[DFT-PBE] FeRhNi2 [P3m1]: average band velocity magnitude at EF = 2.182 10⁵ m/s, near-EF spin polarization = -45.68 %, largest single-site spin moment (m_max) = 2.757 μ_B, direction-averaged ωp = 5.235 eV, in-plane Drude plasma frequency = 5.758 eV, ρ0λ averaged over transport directions = 7.490 10⁻¹⁶ Ω m²